Formula & System & Theory & Remark & Segregation energy from a substitutional site in bulk MoSi2 (negative if bound) (most stable site) [eV] \\
\hline
substitutional Cl on Mo sites at the (103)[010] symmetric tilt grain boundary of C11b-MoSi$_{2}$ & 0.99 nm² per solute atom & DFT-PBEsol & not checked against measurements & -0.92 \\